Crystal  System  Functional  Remark  In 1s binding energy shift in the initial-state approximation, relative to the In mean in the pristine film [eV]  In 1s binding energy shift without final-state effects, relative to the same atom in the absence of the defect [eV]
amorphous InGaZnO4  In atom (bonded to 5 O; 3.43 Å from the defect) at an O vacancy (charge 0; the missing O was bonded to 2 Ga and 1 Zn; nearest metals Ga at 1.3 Å, Zn at 1.9 Å, Ga at 2.5 Å, Ga at 3.1 Å and Zn at 3.4 Å)  DFT (r2SCAN)  not checked against measurements; a learned potential made the glass; with the core hole its sign may differ  -0.40  -0.17